| formula | system | method | remark | initial-state In 1s core-level shift (CLS) from the mean In binding energy in the defect-free film [eV] | In 1s binding energy shift without final-state effects, relative to the same atom in the absence of the defect [eV] |
|---|---|---|---|---|---|
| amorphous 4:1:1 indium-gallium-zinc oxide | In atom (bonded to 5 O; to 6 O without the defect; 2.84 Å from the defect) at an O vacancy (charge +2; the missing O was bonded to 3 In; nearest metals In at 2.3 Å, In at 2.4 Å, In at 2.8 Å, In at 3.6 Å and In at 3.6 Å) | DFT (r2SCAN) | not checked against measurements; a learned potential made the glass; includes a lasting rearrangement of the glass; without the cell's charged background, about 0.2 eV higher per unit of positive charge; with the core hole its sign may differ | 0.33 | 0.51 |
| amorphous 10:1:1 indium-gallium-zinc oxide | In atom (bonded to 4 O; to 5 O without the defect; 2.52 Å from the defect) at an O vacancy holding one H (charge +1; as H on metal; the missing O was bonded to 3 In and 1 Ga; nearest metals Ga at 1.9 Å, In at 2.3 Å, In at 2.5 Å, In at 2.8 Å and In at 3.5 Å) | DFT (r2SCAN) | not checked against measurements; a learned potential made the glass; without the cell's charged background, about 0.2 eV higher per unit of positive charge; with the core hole its sign may differ | 0.39 | 0.41 |